First-principles data

When TaHf7 intermetallic (I4/mmm) is calculated with PET-MAD-S 1.6 (machine-learned potential) (remark: doubtful: the cells may differ in a second way, such as a distortion that only some of them made, so their differences needn't come from the stated change), the ΔHf is 0.17 eV/atom. We ran r2SCAN meta-GGA on Sc2RuAu intermetallic (Fm-3m) (constrained to the Sc2RuPd lattice) and found that its bulk modulus B is 166 GPa. When Sn2CdBr6 (P-31m) (on the lattice of Pb2CdBr6) is calculated with mBEEF, the calculated bandgap is 2.71 eV. When TaPt3 (Fm-3m) is calculated with MS-PBEl (remark: doubtful: it includes the strain energy of another functional's geometry), the ΔHf is -0.45 eV/atom. When titania-B (+1% strain along [100], no Poisson relaxation) is calculated with GGA-PBEsol (remark: doubtful), the hole effective mass mh* harmonically averaged over directions is 3.921 m0. As measured, unstrained TiO2 (anatase, I41/amd) has a hole mass of 0.8 m_e (298 K). We ran GGA-PBEsol on VRh2 (I4/mmm) and found that its ΔHf is -0.30 eV/atom. We ran r2SCAN meta-GGA on CuC4N6 (P42/mnm) (constrained to the MnC4N6 lattice) and found that its net magnetization is 0.09 μB per atom. We ran HSE06 hybrid DFT on Sc6Sn2O (P-3m1) (remark: doubtful: it includes the strain energy of another functional's geometry) and found that its ΔHf is -1.11 eV/atom. When TlLi2ICl2 (I-42m) is calculated with DFT-LDA, the ΔHf is -1.58 eV/atom. We ran r2SCAN meta-GGA on ordered SnS0.25Se0.75 (Cmmm) and found that its mean atomic volume is 26.5 Å³ per atom. When NbCuCo intermetallic (P63/mmc) is calculated with SevenNet-l3i5 (machine-learned potential) (remark: doubtful: it relaxed to a cell whose proportions differ from the given one's by over 8%), the C11 is 192.5 GPa, the C12 is 220.3 GPa, the C13 is 124.4 GPa, the C33 is 254.9 GPa and the C44 is 30.90 GPa. When Ni2CuZn (Fm-3m) is calculated with PET-OMat-S (machine-learned potential), the mean atomic volume is 11.6 Å³ per atom.